| formula | symmetry | case | theory | remark | result |
|---|---|---|---|---|---|
| amorphous In-Ga-Zn-O (In:Ga:Zn = 1:1:4) | - | Zn atom (bonded to 5 O; 2.80 Å from the defect) at interstitial H (charge -1; as a hydroxyl; nearest metals Ga at 2.5 Å, In at 2.5 Å, In at 2.6 Å, In at 2.7 Å and Zn at 2.8 Å) | HSE06 on r2SCAN geometries | such values missed their lab check; a learned potential made the glass; it may ionize in a larger cell; metals trap two of the electrons, and in HSE06 such forms are almost never as stable as charge +1; includes a lasting rearrangement of the glass | ⁶⁷Zn C_Q 9.1 MHz |
| Cu adatom on bare InP(110) | - | - | DFT-PBEsol | the same calculation in r2SCAN+rVV10 missed its lab check on barriers | minimum activation energy for surface diffusion by hopping 0.358 eV; second-lowest directional hopping barrier for surface diffusion 0.955 eV |
| CH3CHF⁻(g) → C2H3F(g) + H⁻(g) | - | parent molecule: 1-fluoroethyl radical | ωB97M-V//ωB97X-D3(BJ) | not checked against measurements | 0 K dissociation energy 0.86 eV |
| gallium arsenide | F-43m | ordered Mg-for-Ga substitution (1 per 8 Ga sites), neutral Ga7MgAs8 cell of symmetry F-43m | DFT-r2SCAN | - | mean a-axis lattice parameter in terms of the host cell 5.707 Å; volume change per Mg atom relative to the pure host 7.2 Å3 |
| CH2CHC* → CHCHC* + H* on the Si/Ti-terminated C54-TiSi2(131) surface (lattice parameters a < b < c) | - | - | harmonic transition-state theory on rev-vdW-DF2 | this method missed its lab check on barriers; the barrier may be too low, as DFT didn't follow the whole path | log10 kf(200 °C) in s⁻¹ 3.3; log10 kf(300 °C) in s⁻¹ 4.9; log10 kf(400 °C) in s⁻¹ 6.0; log10 kb (s⁻¹ per site, unit coverages) at 300 °C 6.2 |
| 4H-SiC | P63mc | Pd on Si's site, on the hexagonal site of Si, net spin 0 μB at charge +2 and 1 μB at charge +1 | DD-r2SCAN | such values missed their lab check | reorganisation energy λ for q = +2, starting at the q = +1 equilibrium geometry 0.27 eV; Huang–Rhys factor for lattice relaxation after the charge-state change +1 → +2, evaluated in charge state +2 4.3; effective phonon energy ħΩ in charge state +2, along the +2/+1 configuration coordinate 50 meV; reorganisation energy λ for q = +1, starting at the q = +2 equilibrium geometry 0.29 eV; Huang–Rhys factor for lattice relaxation after the charge-state change +2 → +1, evaluated in charge state +1 4.5; effective phonon energy ħΩ in charge state +1, along the +2/+1 configuration coordinate 53 meV |
| amorphous InGaO_x (In/Ga = 1/1) | - | Ga atom (bonded to 5 O at 1.86 to 2.22 Å), defect-free, quenched sample 4 | LAK on r2SCAN geometries | such values missed their lab check; a learned potential made the glass | gallium-71 quadrupolar coupling C_Q -19.3 MHz |
| a 4-atom Fe cluster on bare TiN(100) | - | lowest heaped or upright form | r2SCAN+rVV10 | the heaped form may be barely stable, or a saddle | minimum intra-cluster Fe-Fe bond length 2.26 Å; d_min(N_surf) 1.83 Å; cluster net charge from Bader analysis -0.13 e; net Hirshfeld spin moment of the cluster 11.3 μB; cluster adhesion energy referenced to the unrelaxed gas-phase cluster in its supported shape (positive means bound) 4.67 eV |
| aqueous cleavage of the Si-H bond of Si(SiH3)3-H (a cluster model of silicon) by HF with acetic acid | - | 3 further explicit waters, etchant at 1 mol/L, its parts already together, direct path with no adduct | PBE0-D3(BJ)/SMD//B3LYP-D4 | this method missed its lab check | Gibbs free energy of the reactant complex relative to the separated reactants at 25 °C 25.4 kJ/mol; ΔGTS relative to the free reactants at 25 °C (Si–F formed, Si–H broken, 5 H transferred) 89.2 kJ/mol; product-complex free energy at 25 °C, referenced to the free reactants -3.6 kJ/mol |
| vacuum-separated HfO2 (100) slab containing 5 cation planes and constructed from the cubic structure (space group Fm-3m) | - | bare, held to its symmetry | r2SCAN+rVV10 | the same calculation in HSE06 missed its lab check; keeps its phase only while its symmetry is held; the k-mesh can miss a band edge | depth of the bulk valence band maximum below the average of the two surface vacuum levels 8.06 eV |
| reaction of H2O2 with GeH2(SiH3)2 in water to give GeH2(OOH)(SiH3) and SiH4 | - | undissociated molecules at 1 mol/L in pure water, no explicit solvent | ωB97M-V/SMD//B3LYP-D4 | checked against only a few measurements | ΔrG(25 °C) 2.1 kJ/mol; electronic energy difference ΔEel (products minus reactants) 8.7 kJ/mol |
| atomic Cl adsorbed on fluorinated α-Al2O3(1-102), with 8.2 terminal F and 8.2 bridging F per nm² | - | coverage 0.82 per nm² | r2SCAN+rVV10 | the surface is metastable, as it has a lower form; a bond of the surface opens | adsorption-induced deformation energy of the surface 0.85 eV; interaction energy of the deformed adsorbate and surface -1.70 eV; change in nonlocal dispersion energy on adsorption -0.11 eV; zero-point vibrational energy difference upon adsorption 0.03 eV; highest normal-mode wavenumber of the adsorbate in the harmonic approximation 206 1/cm |